Crystal	Space group	System	Theory	Result
GaTi3N2 (0001)	#194	terminated by Ti over N	r2SCAN meta-GGA	WF 4.81 eV
Zn2GaPN4	#82	nitrogen self-interstitial	HSE06 hybrid DFT	transition level ε(2+/1+) measured from the VBM 0.60 eV; transition level ε(2+/1+) measured down from the CBM 3.29 eV; transition level ε(1+/0) measured from the VBM 1.83 eV; donor ionization energy (1+/0) 2.05 eV; acceptor ionization energy (0/1-) 2.70 eV; transition level ε(0/1-) measured down from the CBM 1.18 eV